Computed values

| Compound | System | Theory | Eb^exc of the direct-exciton ground state [eV] | Lowest dipole-allowed exciton energy [eV] | n_BSE(589 nm) |
|---|---|---|---|---|---|
| α-CF₄ | pressurized to 1 GPa | HSE06+BSE | 3.380 | 9.763 | 1.364 |